Simulation summary

Crystal  Symmetry  Theory  V/N [Å³/atom]
Pd4AuAgSn4  No. 6  MACE-MPA-0 (machine-learned potential)  20